DFT results

Formula  Symmetry  Functional  Softest optical mode frequency at q = 0 (negative if unstable) [1/cm]
La2PdAgO6  R-3  SevenNet-l3i5 (machine-learned potential)  100.9
MgCd5S2Te4  P3m1  PET-OMat-S (machine-learned potential)  19.10